Calculated properties

| crystal | space group | case | method | remark | result |
|---|---|---|---|---|---|
| B2 MgAg | Pm-3m | at 12 GPa | DFT-PBE | - | density of states within about 0.2 eV of the Fermi energy 0.269 states/eV per atom; mean carrier speed at the Fermi energy 13.05 10⁵ m/s |
| TiPdSi2 | P21/m | +1.2% isotropic strain within the (100) plane | PBEsol+SOC | - | density of states within about 0.2 eV of the Fermi energy 0.338 states/eV per atom |
| SbAlPAs | Pmm2 | - | DFT-PBEsol | - | density of states within about 0.2 eV of the Fermi energy 0.247 states/eV per atom |
| BiSbO4 (bismuth antimonate) | P-4m2 | pressure: 15 GPa | optB88-vdW | - | density of states within about 0.2 eV of the Fermi energy 0.207 states/eV per atom |
| Cu2Re2PAs | P4mm | in the unit cell of Cu2Mn2PAs | DFT-r2SCAN | - | density of states within about 0.2 eV of the Fermi energy 0.454 states/eV per atom; largest local spin magnetic moment μ_spin 0.865 μB |
| TiWN2 | P3m1 | - | DFT-r2SCAN | - | density of states within about 0.2 eV of the Fermi energy 0.194 states/eV per atom; mean carrier speed at the Fermi energy 2.776 10⁵ m/s |
| WMoS6 | P4/mmm | pressure: 4 GPa | WC | doubtful | density of states within about 0.2 eV of the Fermi energy 0.603 states/eV per atom |
| Mn2HgSn | Pmmm | - | DFT-r2SCAN | not the ground state | density of states within about 0.2 eV of the Fermi energy 0.613 states/eV per atom; mean carrier speed at the Fermi energy 4.014 10⁵ m/s; electron spin polarization in an energy window around EF -47.54 %; largest local spin magnetic moment μ_spin 3.910 μB |
| TaVCN | R3m | - | DFT (LDA) | - | density of states within about 0.2 eV of the Fermi energy 0.422 states/eV per atom; mean carrier speed at the Fermi energy 4.681 10⁵ m/s |
| SrZrAu2Ga2 | Imm2 | pressure: 0.5 GPa | DFT-PBE | - | density of states within about 0.2 eV of the Fermi energy 0.605 states/eV per atom |
| ZrN (zirconium nitride) | P63/mmc | - | WC | - | density of states within about 0.2 eV of the Fermi energy 0.267 states/eV per atom |
| HfWTi2Si4 | Pm | +2% isotropic strain within the (010) plane | DFT-PBE | - | density of states within about 0.2 eV of the Fermi energy 0.529 states/eV per atom; elastic strain energy 8.650 meV/atom; mean in-plane stress σ∥ (positive = tensile) 4.535 GPa |
| L12 PtNi3 | Pm-3m | - | SCAN | - | density of states within about 0.2 eV of the Fermi energy 1.194 states/eV per atom; mean carrier speed at the Fermi energy 2.871 10⁵ m/s; electron spin polarization in an energy window around EF -73.52 %; largest local spin magnetic moment μ_spin 0.926 μB |
| TiNiSi2 | P4/mmm | - | BLYP | - | density of states within about 0.2 eV of the Fermi energy 0.508 states/eV per atom; mean carrier speed at the Fermi energy 4.009 10⁵ m/s |
| Li2PdAl | F-43m | - | DFT-r2SCAN | - | density of states within about 0.2 eV of the Fermi energy 0.351 states/eV per atom; mean carrier speed at the Fermi energy 8.918 10⁵ m/s |
| PdCo3 | Cmmm | - | LAK | - | density of states within about 0.2 eV of the Fermi energy 0.673 states/eV per atom; mean carrier speed at the Fermi energy 3.973 10⁵ m/s; electron spin polarization in an energy window around EF -64.59 %; largest local spin magnetic moment μ_spin 2.088 μB |